First-principles data

Mg3Pd4Al2 [P-3m1, No. 164], neutral Al_Pd (8-fold site), 36 atoms/cell by TM -> density of states within about 0.4 eV of the Fermi level 0.331 states/eV per atom
Ca5InSi2 [Fmmm, No. 69], neutral Si_i, 32 atoms/cell by DFT-r2SCAN -> density of states within about 0.4 eV of the Fermi level 0.506 states/eV per atom
Ru2Co2NiSi10 [C2/m, No. 12] by WC -> density of states within about 0.4 eV of the Fermi level 0.294 states/eV per atom
Ba2AgGa4Ge3 [C222, No. 21], Li_Ga (site 1 of 3), 1 of 12 replaced by DFT-r2SCAN -> density of states within about 0.4 eV of the Fermi level 0.298 states/eV per atom
ScCoC2 [P4/nmm, No. 129] by r2SCAN+rVV10 -> density of states within about 0.4 eV of the Fermi level 0.211 states/eV per atom
RuRhZnSn [F-43m, No. 216], neutral Sn_Rh, 32 atoms/cell by DFT-HSE06 -> density of states within about 0.4 eV of the Fermi level 0.183 states/eV per atom
Sc5Te8 [C2/m, No. 12] by MS1 -> density of states within about 0.4 eV of the Fermi level 0.286 states/eV per atom
MnCo4Ga3 [R-3m, No. 166], neutral V_Mn, 32 atoms/cell by DFT-r2SCAN -> density of states within about 0.4 eV of the Fermi level 0.681 states/eV per atom, spin polarisation near the Fermi level -14.50 %, largest spin moment on one atom 3.369 μB
Sc3RhZn8 [Cm, No. 8] by DFT-HSE06 -> density of states within about 0.4 eV of the Fermi level 0.358 states/eV per atom
La4FeNiO8 [C2/m, No. 12] by DFT-r2SCAN -> density of states within about 0.4 eV of the Fermi level 0.136 states/eV per atom, spin polarisation near the Fermi level -46.48 %, largest spin moment on one atom 3.384 μB
SrLiSn [P-6m2, No. 187] by vdW-DF3-opt2 -> density of states within about 0.4 eV of the Fermi level 0.307 states/eV per atom
Mn3ZnC [Pm-3m], P substituting for C, 14.3% P by DFT-r2SCAN -> density of states within about 0.4 eV of the Fermi level 0.600 states/eV per atom, spin polarisation near the Fermi level -4.58 %, net spin moment of the cell 60.69 μB, largest spin moment on one atom 3.051 μB
Ti8C5 [R-3m, No. 166], Rh_Ti (3-fold site), 1 of 16 replaced by DFT (LDA) -> density of states within about 0.4 eV of the Fermi level 0.532 states/eV per atom
Co2Se3 [R-3c, No. 167] by DFT-PBEsol -> density of states within about 0.4 eV of the Fermi level 0.561 states/eV per atom, shear modulus (Hill average) 62.42 GPa, Young's modulus (Hill average) 161.8 GPa, elastic constant C11 229.0 GPa, elastic constant C12 89.47 GPa, elastic constant C13 104.2 GPa
MgCr5S8 [I-4m2, No. 119], neutral Mg_i, 28 atoms/cell by DFT (LDA) -> density of states within about 0.4 eV of the Fermi level 0.257 states/eV per atom, spin polarisation near the Fermi level 54.18 %, net spin moment of the cell 33.79 μB, largest spin moment on one atom 3.982 μB
LaYZnAl [F-43m, No. 216] by r2SCAN+SOC -> density of states within about 0.4 eV of the Fermi level 0.684 states/eV per atom
TaW3Se6Te2 [Pmm2, No. 25] by r2SCAN+D3(BJ) -> density of states within about 0.4 eV of the Fermi level 0.231 states/eV per atom
Zn2AlTe4 [P-42m], Pb substituting for Al, 1 in 4 by DFT-HSE06 -> density of states within about 0.4 eV of the Fermi level 0.491 states/eV per atom
Sc2IrCo [Fm-3m, No. 225], neutral Co_Ir, 32 atoms/cell by DFT-HSE06 -> density of states within about 0.4 eV of the Fermi level 0.357 states/eV per atom, spin polarisation near the Fermi level -15.95 %, net spin moment of the cell 3.084 μB, largest spin moment on one atom 1.579 μB
CoPt7 [Fm-3m], Mn substituting for Co, 1 in 4 by DFT-r2SCAN (remark: doubtful) -> density of states within about 0.4 eV of the Fermi level 0.956 states/eV per atom, spin polarisation near the Fermi level -11.73 %, net spin moment of the cell 18.33 μB
LaCu4Ga6 [P-6m2, No. 187], neutral V_Ga (12-fold site), 33 atoms/cell by BEEF-vdW -> density of states within about 0.4 eV of the Fermi level 0.332 states/eV per atom
D019 MoCo3 by PBEsol+SOC -> density of states within about 0.4 eV of the Fermi level 0.966 states/eV per atom, largest spin moment on one atom 0.366 μB, largest orbital moment on one atom, in size 0.013 μB
ordered TaPtSe2.5Te1.5 [P3m1, No. 156], neutral Li_i, 36 atoms/cell by r2SCAN+D3(BJ) -> density of states within about 0.4 eV of the Fermi level 0.378 states/eV per atom
TiW7 [P-4m2], Zr substituting for Ti, 1 in 4 by DFT-PBEsol -> density of states within about 0.4 eV of the Fermi level 0.650 states/eV per atom